Calculated properties

formula  symmetry  case  theory  remark  result
zinc-blende SiGe  F-43m  Sn on Ge's site next to a vacancy of Ge, an ordered alloy  DFT (r2SCAN)  Sn_Ge–v_Ge(0) can rearrange into a lower defect; Sn_Ge–v_Ge(-1) can rearrange into a lower defect  (-1/0) CTL above the VBM 0.32 eV
Ga4Sb3As  P-43m  (210) surface, ending in Ga over 2 Sb, from the bulk band edges  r²SCAN+rVV10  -  electron affinity 4.43 eV
wurtzite gallium(III) nitride  -  palladium interstitial migration, +2 charge state, unpaired electrons: 2  RPA+ on r²SCAN's orbitals  If the spin changes on the way, to 0 unpaired electrons, the barrier in r2SCAN could be as low as 0.41 eV; If the spin changes on the way, to 0 unpaired electrons, the barrier in HSE06 could be as low as 0.44 eV; this method missed its lab check  diffusion barrier in the (0 0 1) plane 0.72 eV
tetragonal germanium monosulfide  P4/nmm, tetragonal  (100) slab, GeS termination above GeS  r²SCAN+rVV10  -  outward relaxation of surface Ge atoms relative to the slab center 0.15 Å; outward relaxation of surface S atoms relative to the slab center -0.28 Å